DFT results

Q: What does r²SCAN + T-matrix and Boltzmann transport give for Mn on Si's site in 3C-SiC (space group F-43m) (neutral, 3 unpaired electrons, 1e20 defects/cm³) (remark: this method missed its lab check; leaves out scattering by the defect's spin or reorientation; rough, as its electronic state depends on the k-points; rough, as an atom is too loosely held to be harmonic; sensitive to a small gap between the defect's levels)?
A: The defect contribution to the mean phonon scattering rate at 2 THz is 470 ns⁻¹, the defect contribution to the mean phonon scattering rate at 3 THz is 210 ns⁻¹, the defect contribution to the mean phonon scattering rate at 4 THz is 170 ns⁻¹, the defect contribution to the mean phonon scattering rate at 6 THz is 280 ns⁻¹, the defect contribution to the mean phonon scattering rate at 8 THz is 180 ns⁻¹ and the defect contribution to the mean phonon scattering rate at 12 THz is 89 ns⁻¹.